DFT results

Crystal	Space group	System	Theory	Remark	Result
4H-silicon carbide	-	(N(C)–P(C)) defect complex, most stable geometry for each charge state	r²SCAN	not checked against measurements	defect relaxation volume in charge state +1 at EF = E_VBM 9.8 Å3; Ω_rel for q = +1 with EF at the conduction-band minimum 10.2 Å3; sensitivity of the defect formation energy to biaxial tensile strain in the (001) plane, charge state +1, electron chemical potential at the VBM -283 meV/%; rate of change of the formation energy with uniaxial-stress tensile strain along [100], q = +1, Fermi energy at the valence band edge, lowest value over orientations -123 meV/%; strain coefficient of the formation energy (tension positive) for uniaxial loading along [100] with free lateral relaxation, most positive over orientations, charge +1, Fermi level at EV -94 meV/%
Ti2CN	I41/amd, #141	F bound to the Ti vacancy, 5 Ti and 1 C around the F atom, C of the host moved out of lattice position	RPBE on rescaled r2SCAN geometries	not checked against measurements; the lowest interstitial has a host atom off its site, which may take a high barrier to reach; in the undisturbed crystal it would dissolve less, bind to vacancies much more strongly and perhaps move faster	interstitial F–vacancy binding energy without zero-point correction (positive = attractive) 3.87 eV; zero-point-corrected vacancy binding energy E_bind of interstitial F (ZPE from r2SCAN, positive when binding is favorable) 3.88 eV
InSb (F-43m) with Sn on 6.25% of the In sites (9.0×10²⁰ cm⁻³)	-	periodic array of neutral dopants, at the undoped r2SCAN+rVV10 lattice, no spin-orbit coupling	HSE06 on r2SCAN geometries	not checked against measurements	impurity scattering potential for electrons (rms matrix element times cell volume) at q = 0.96 Å⁻¹ and 0.72 eV from the conduction band edge 100 eV Å³
Si substituting for Al at the coincidence interface of Al-terminated θ-CuAl2(001) with Ti(0001)	-	A = 1.08 nm² per solute, coincidence lattice of 3:15 surface meshes, azimuthal rotation 15°, Ti strained by 0.1% and -3.6%	GGA-PBEsol	the same calculation in r2SCAN missed its lab check; an idealized interface, with no sites tried inside the Ti; the partner has distorted; may depend strongly on the coverage; the interface was relaxed in a higher electronic state; the fracture surfaces are metastable; the conductor would break within itself first	ΔW_sep per solute atom (Rice-Wang), solute on the Ti fracture surface, negative for embrittlement 0.33 eV